Simulation summary

| formula | symmetry | case | method | remark | result |
|---|---|---|---|---|---|
| β-Ga2O3 | C2/m | Fe migration by the interstitial mechanism, path: the lowest for long-range travel along one line, charge +2 | DFT (r2SCAN) | not checked against measurements | diffusion barrier 0.28 eV |
| TiN (titanium(III) nitride) | Fm-3m, #225 | vacancy-mediated migration of Cu, substituting for Ti, as a complex with a vacant Ti site | DFT (r2SCAN) | not checked against measurements; activation energies built on it missed their lab check | 3D migration barrier 2.93 eV; highest transition-state energy among the impurity hops, referenced to the ground-state impurity–vacancy complex 0.27 eV |
| rutile tin(IV) oxide | - | interstitial As (As_i) diffusion, path: the lowest for long-range travel, charge +3 | DFT (r2SCAN) | depends on the cell's size; not checked against measurements | diffusion barrier 1.63 eV |
| Rh (elemental rhodium) | Fm-3m, #225 | vacancy-mediated migration of Hf, substituting for Rh, as a complex with a vacant Rh site | DFT (r2SCAN) | not checked against measurements | 3D migration barrier 1.81 eV; highest transition-state energy among the impurity hops, referenced to the ground-state impurity–vacancy complex 1.14 eV; binding energy of the solute–vacancy pair (positive values mean binding) 0.10 eV |
| diffusion of the Cu self-interstitial along the coincidence interface of Al-terminated θ-CuAl2(001) with two sheets of graphene | - | 3 surface cells on 20 of graphene, rotated 15°, with graphene strained by 3.5% and -0.4% | rev-vdW-DF2 | the same calculation in r2SCAN missed its lab check; an idealized interface | migration energy along [010] 0.40 eV; migration energy along [-100] 0.40 eV; minimum migration barrier over directions, relative to the bulk value -0.19 eV; migration barrier in the easiest direction minus the bulk's, plus the segregation energy -0.65 eV |
| Al adatom on Al-terminated Cmmm Al2Ti(110) | - | ideal cut from the bulk, energetically most favorable termination, b longer than a | RPBE | the same calculation in r2SCAN missed its lab check on pure metals' adatoms; uses lower magnetic states in which it wasn't relaxed; this ideal face wouldn't be stable in equilibrium | migration energy along [001] 0.68 eV; hopping barrier across [001] 0.91 eV |
| diffusion of the interstitial C in bulk tetragonal WSi2 | - | - | RPBE | the same calculation in r2SCAN missed its lab check | migration barrier E_m 0.80 eV |
| α-aluminum(III) oxide | R-3c, #167 | interstitial As (As_i) diffusion, path: the lowest for long-range travel, charge -1 | hybrid DFT (HSE06) | not checked against measurements | diffusion barrier 1.26 eV; migration volume (positive if pressure raises the barrier) 6.5 Å³; biaxial strain sensitivity of the activation energy for migration, (001) plane, tension positive 19 meV/%; (∂E_m/∂ε)_min over orientations, uniaxial stress along [100], tension positive -12 meV/%; highest change in migration barrier per unit tensile strain over all orientations, uniaxial stress along [100] 43 meV/% |